| Formula | Symmetry | System | Functional | Remark | Result |
|---|---|---|---|---|---|
| reaction ZrCl4(g) + 13/6 [AlCl3]2(g) + 13/2 H2(g) → ZrAl3(s) + 4/3 AlCl3(g) + 13 HCl(g) | - | - | r2SCAN+rVV10//rev-vdW-DF2 | this method missed its lab check, putting depositions too far uphill | electronic contribution to the reaction energy 16.16 eV; ΔG at 200 °C with each gas at 1 bar 12.83 eV; ΔG at 300 °C with each gas at 1 bar 12.14 eV; ΔG at 400 °C with each gas at 1 bar 11.48 eV |
| wurtzite GaN | - | S–Mn complex (SN–MnGa), charge +1, spin 2, about Cs symmetry, nucleus: S with 3 Ga at 2.24 to 2.26 Å and 1 Mn at 2.34 Å, part of the defect, 2.34 Å from the atom with the most spin | DD-PBE0 on HSE06 geometries | the isotropic part lacks core polarization | ³³S Fermi contact hyperfine coupling 12.2 MHz; uniaxial hyperfine constant (A∥ − a)/2 of sulfur-33 1.22 MHz |
| a Ge dangling bond (backed by two O and one Ge) with P in place of the Ge near the interface of GeO2 on Ge(001) (model 2) | - | 1.2 Å into the amorphous GeO2 from interface 1 | HISS | one site in one model; not checked against measurements | passivation reaction energy (negative if exothermic) exchanging atoms with black P and Ge (Fermi level at mid-gap of Ge) -0.99 eV |
| o-HfO<sub>2</sub> | Pca2<sub>1</sub> | Si–F complex (SiHf–FO), charge 0, spin 1/2, on the O site with 3 Hf at a mean 2.10 Å, about C1 symmetry, nucleus: Si with 3 O at 1.69 to 1.72 Å, part of the defect and with the most spin | HSE06 | this charge is never the stable one; the electron may be partly the host's own | atomic spin population (Voronoi partitioning) 0.599 electrons; spin-up minus spin-down s occupation in the atom's PAW sphere 0.180 electrons; site-projected net spin of p character (PAW sphere) 0.165 electrons; d-orbital spin population in the atom's PAW sphere 0.013 electrons |
| transition state of the gas-phase protolysis MnCp2 + HCOOH → Mn(HCOO)Cp + CpH | - | sextet path | ωB97X-D3(BJ) | - | absolute frequency of the imaginary mode 1294 1/cm; Hirshfeld charge of the first reactant fragment 0.10 e; total spin population on the atoms of the first reactant 4.91 |
| baddeleyite (ZrO<sub>2</sub>) | - | La–Ga complex (LaZr–GaZr), charge -2, atom: Ga with 6 O at 1.89 to 2.18 Å, part of the defect | r2SCAN ΔSCF | such values missed their lab check, which had only other elements | Ga 2p core-level shift with respect to Ga_Zr in the -1 charge state -0.31 eV; Ga 2p BE shift due to initial-state effects, relative to the Ga-on-Zr defect at q = -1 -0.32 eV; final-state screening term in ΔE<sub>B</sub>(Ga 2p) relative to Ga_Zr(q = -1) 0.01 eV |
| amorphous Ga-Zn mixed oxide with a molar Ga-to-Zn ratio of 2:1 | - | O atom (neighbours Ga at 1.86 Å (which has 4 O), Ga at 1.89 Å (5 O), Ga at 1.99 Å (4 O); 2.48 Å from the defect) at an O vacancy (charge +1; the missing O was bonded to 2 Ga and 1 Zn; nearest metals Ga at 1.6 Å, Zn at 1.8 Å, Ga at 3.1 Å, Zn at 3.3 Å and Ga at 3.5 Å) | r²SCAN | not checked against measurements; a learned potential made the glass; this form is never the stable one in HSE06 | one-third of the trace of the ¹⁷O hyperfine tensor -131 MHz; principal value of A(¹⁷O) with the smallest magnitude -115 MHz; intermediate-magnitude ¹⁷O A-tensor principal component -115 MHz; principal value of A(¹⁷O) with the largest magnitude -161 MHz |
| CH<sub>3</sub>C(CH)(CH<sub>2</sub>)NH<sub>2</sub>* dissociation to CH<sub>3</sub>C(C)(CH<sub>2</sub>)NH<sub>2</sub>* + H* at the (111) surface of platinum | - | - | harmonic transition-state theory on r2SCAN+rVV10//rev-vdW-DF2 | the same calculation in rev-vdW-DF2 missed its lab check on barriers | log10(k<sub>1</sub>/s⁻¹), forward step, T = 200 °C 7.8; log10(k<sub>1</sub>/s⁻¹), forward step, T = 300 °C 8.8; log10(k<sub>1</sub>/s⁻¹), forward step, T = 400 °C 9.5; base-10 logarithm of the per-site reverse rate constant in s⁻¹ at 300 °C and unit coverages 6.3 |
| hydroxylated α-quartz SiO<sub>2</sub>(10-10) with 7.6 vicinal Si–OH per nm² | - | band of the antisymmetric C-H stretch of CH3 bonded to Si (6 modes per cell) at the reacting site after the step O-H* + SiMe3(NMe2) → O-SiMe3* + HNMe2, cell area 1.3 nm² | rev-vdW-DF2 | such values missed their lab check in r2SCAN+rVV10; the product may have lower forms | ω<sub>harm</sub> (intensity-weighted mean) 3015 1/cm |
| O interstitial in low-density amorphous InGaZnO<sub>4</sub> (5.53 g/cm³) | - | - | HSE06 (relaxed in HSE06) | a learned potential made the glass; not checked against measurements; it may sooner change its charge at most sites; a lower hop is often missed | standard deviation over sites of the lowest single-hop barrier (charge 0, the O-O bond passes to another pair of O) 0.21 eV |
| Si(100)-2×1 fully covered by Br-Si-Si-Br dimers | - | one impact of a neutral 5 eV Cl atom, incidence normal to the surface, impact site 0.1 Å from the uppermost Si atom, passing 0.77 Å from Br sitting 2.1 Å above the top and 0.10 Å from Si sitting at the top, target at 0 K, depths relative to the host's topmost atom, positive down | r2SCAN molecular dynamics | one trajectory, not a mean | projectile d<sub>NN</sub> (t = 78.4 fs) 2.78 Å; projectile d<sub>NN</sub> (t = 98.9 fs) 2.60 Å; projectile d<sub>NN</sub> (t = 119.8 fs) 2.62 Å; projectile d<sub>NN</sub> (t = 140.8 fs) 2.83 Å; projectile d<sub>NN</sub> (t = 182.8 fs) 3.55 Å; projectile d<sub>NN</sub> (t = 203.8 fs) 3.96 Å |
| Nb monomer on W(100) | - | - | r2SCAN+rVV10 | this method missed its lab check on metal adatoms; the program warned about an electronic state; the slab's magnetism may be an artefact | E<sub>ad</sub>, free-atom reference (negative for exothermic adsorption) -7.156 eV |